Simulation summary

Within GFN1-xTB (tight binding), AuAl3P4 (#156) is found to have a minimum optical phonon frequency ω_min at the Γ point (imaginary modes negative) of 45.13 cm-1.
Within DFT-PBEsol, rhombohedral Ba2BiTaO6 (10 GPa) is found to have a volume of 14.5 Å^3/atom.
Within TASK, MgHgZn2Se4 (P3m1) is found to have a calculated band gap of 1.72 eV.
SnSi4C (Imm2) was studied in hybrid DFT (HSE06) (remark: without LO-TO splitting), where its maximum zone-center phonon frequency (no LO-TO splitting) equals 573 cm-1.
HfCu3S4 (P-43m) was studied in mBEEF, where its density of states within about 0.2 eV of the Fermi energy equals 1.083 states/eV per atom.
La2Y2O (#123) was studied in hybrid DFT (HSE06) (remark: doubtful: the cell and its end members may not have kept one structure), where its formation energy referenced to the Pm-3m phases of La4O and Y4O equals -89.57 meV/atom.
Within DFT (r2SCAN), ordered BeZnTe0.5Se1.5 (#6) (+1% equibiaxial strain in (100)) is found to have an a of 6.419 Å, a cell length b of 3.921 Å, a c-axis length of 6.853 Å, a mass per unit volume of 4.941 g cm⁻³, a mean distance to the closest neighbouring atom of 2.348 Å and a minimum first-shell coordination distance d_min of Se of 2.261 Å.
Within DFT (r2SCAN), Be2Mg2STe3 (P-4m2) is found to have a minimum optical phonon frequency ω_min at the Γ point (imaginary modes negative) of 38.61 cm-1, an average electronic part of the relative permittivity of 5.630, an isotropically averaged refractive index n(λ → ∞) of 2.373 and a refractive index difference ne − no of 0.009.
ordered Mg0.5Hg0.5GeAs1.5P0.5 (#1) was studied in HISS, where its volume equals 23.8 Å^3/atom.
anti-ThCr2Si2-type La2BiO2 (shear strain of +3.38% between the [001] and [100] directions) was studied in PET-OMAD-S (machine-learned potential), where its minimum optical phonon frequency ω_min at the Γ point (imaginary modes negative) equals 42.87 cm-1.
Sn2Si3C4Ge (R3m) (at 4.5 GPa) was studied in PET-OMAD-S (machine-learned potential) (remark: without LO-TO splitting), where its maximum zone-center phonon frequency (no LO-TO splitting) equals 840 cm-1.
MgAuCu2 (I-4m2) was studied in PET-OMAD-S (machine-learned potential) (remark: without LO-TO splitting), where its maximum zone-center phonon frequency (no LO-TO splitting) equals 290 cm-1.
Mo3Rh (Fm-3m) was studied in BEEF-vdW, where its formation energy from the elements equals 0.20 eV atom⁻¹.
Rb2AuBr (#225) was studied in DFT-PBEsol, where its bulk modulus equals 16 GPa.
Within DFT (r2SCAN), rhombohedral KNbO3 (#160) (+1.5% axial strain in the [1-100] direction) is found to have a strain-induced change in total energy of 1.039 meV/atom and a σ_uniaxial (tensile > 0) of 1.679 GPa.
Within DFT-PBEsol, theta-Al2O3 (+1% equibiaxial strain in (001)) is found to have an ε(0) of 9.0. When unstrained Al2O3 (phase not stated) is measured, the static permittivity is 10 (ceramic, 298 K).